First-principles data

At the r2SCAN+rVV10 level, In2SnS in I-42d shows an elastic modulus c11 of 57.1 GPa, an elastic modulus c12 of 41.0 GPa, an elastic modulus c13 of 38.2 GPa, an elastic modulus c33 of 64.6 GPa, an elastic modulus c44 of 24.9 GPa and an elastic modulus c66 of 26.7 GPa.